Simulation summary

Crystal & Method & Nearest-neighbor Ni-Ni distance (shortest) [Å] & Minimum Ni-Si distance [Å] & Nearest-neighbor Si-Si distance (shortest) [Å] \\
\hline
Σ59 (7-13)[11-2] symmetric tilt grain boundary in fluorite NiSi2 & r²SCAN & 2.60 & 2.20 & 2.37 \\
the (213) twin boundary in MnP-type NiSi & r²SCAN & 2.53 & 2.24 & 2.49 \\